Computed values

## ordered W0.6Mo0.4S1.4Se0.6 (Cm, #8), atomically thin sheet, 1-layer slab
rVV10 results
cleavage energy Ecl: 0.46 J/m²

## Bi2Te3 (R3m, #160), atomically thin sheet, layer count 3
rVV10 results
cleavage energy Ecl: 0.41 J/m²

## TaSn4S5Se5 (Cm, #8), atomically thin sheet, 1-layer slab
r2SCAN+D3(BJ) results
cleavage energy Ecl: 0.30 J/m²

## gray As, atomically thin sheet, 1-layer slab
r2SCAN+D4 results
cleavage energy Ecl: 0.28 J/m²